DFT results

Compound	Symmetry	Case	Method	Remark	Result	measured
ordered InP0.25As0.25Sb0.5	Cm, No. 8	-	TM	-	E_form -0.06 eV atom⁻¹	-
GeSi11	P-4m2, No. 115	-	DFT (PBEsol)	without LO-TO splitting	ω_max(Γ) 503 cm⁻¹	-
HP-bismuth oxide	-	-0.8% biaxial strain in the (10-10) plane	DFT (PBEsol)	without LO-TO splitting	ω_max(Γ) 540 cm⁻¹	-
Cu2TlAlSe4	I-4, No. 82	-	SevenNet-l3i5 (machine-learned potential)	-	V/N 24.2 Å^3/atom	-
TiPb2S3Se3	P3m1, No. 156	-	r2SCAN+D3(BJ)	without LO-TO splitting	ω_max(Γ) 293 cm⁻¹	-
h-boron nitride	P6_3/mmc, No. 194	+2.4% uniaxial strain along [1-100]	B3PW91	-	theoretical band gap Eg 5.69 eV	unstrained BN (hexagonal, P63/mmc): band gap = 6.4 eV (approximate)
Pd2AgSn	P4/mmm	-	PET-OMat-S (machine-learned potential)	-	C11 114.3 GPa; C12 116.0 GPa; C13 101.2 GPa; C33 149.0 GPa; C44 33.21 GPa	-
ordered InP0.5Sb0.5	C2/m, No. 12	-	optB86b-vdW	-	density of states within about 0.2 eV of the Fermi energy 0.484 states/eV per atom; Fermi velocity averaged over the Fermi surface 7.861 10⁵ m/s	-